ordered Hf0.5Zr0.5SSe (space group P2_1/m, monoclinic), neutral selenium-on-hafnium antisite defect, periodic cell with 24 atoms / HSE06+D3 / average outward breathing displacement of the defect's nearest neighbours 0.016 Å / maximum change in position of a host atom 0.195 Å
magnesium cadmium selenide (MgCd2Se3) (space group Imm2, orthorhombic), neutral selenium vacancy (next to 2 Cd and 2 Mg), periodic cell with 30 atoms / r²SCAN / average outward breathing displacement of the defect's nearest neighbours -0.238 Å / maximum change in position of a host atom 0.716 Å